Within DFT-PBEsol, triclinic ordered Sn0.4Si0.2Ge0.4 (P1, #1) is found to have a length of lattice vector a of 4.209 Å, a b-axis length of 5.970 Å and a cell length c of 11.17 Å.